DFT results

Compound; Space group; Case; Theory; Result
trigonal EuGeN2; P3m1, trigonal; ε_biax = +1% in the (0001) plane; DFT (PBEsol); net moment 1.67 μB/atom
tetragonal ordered Ge0.5Si2.5N4; I-4, tetragonal; ε_biax = +1% in the (110) plane; GFN1-xTB (tight binding); "energy relative to the unstrained cell 2.501 meV/atom; mean in-plane stress, positive in tension 3.730 GPa"